Calculated properties

Compound	Case	Theory	Remark	¹⁷O NMR quadrupolar coupling parameter C_Q [MHz]	Electric field gradient asymmetry parameter
amorphous In-Ga-Zn oxide (In:Ga:Zn = 2:3:1)	O atom (bonded to 2 Ga and 1 Zn; 3.50 Å from the defect) at interstitial H (charge -1; as a hydroxyl; nearest metals Ga at 2.5 Å, In at 2.7 Å, Ga at 2.9 Å, In at 2.9 Å and Ga at 3.1 Å)	DFT-r2SCAN	such values missed their lab check; a learned potential made the glass; metals trap two of the electrons, and in HSE06 such forms are almost never as stable as charge +1	6.15	0.56